Computed values

| formula | space group | method | magnetic moment per atom [μ_B/atom] |
|---|---|---|---|
| Sc₂TiZn₆ | P6/mmm | r2SCAN meta-GGA | 0.13 |
| C₁₆H₂₄N₂NiO₁₄S₂ | P1̄ | r2SCAN+rVV10 | 0.03 |
| MnFe₆Si | Cmmm | r2SCAN meta-GGA | 1.24 |
| PuAu₂Zn | R3̄m | r2SCAN meta-GGA | 0.00 |
| AgBi₂O₄ | P4/ncc | r2SCAN meta-GGA | 0.00 |
| Ti4CoGa | P4/mcc | r2SCAN meta-GGA | 0.14 |
| Na₂IrF₆ | P4₂/mnm | r2SCAN meta-GGA | 0.11 |
| CrAu₁₄Al | Amm2 | r2SCAN meta-GGA | 0.28 |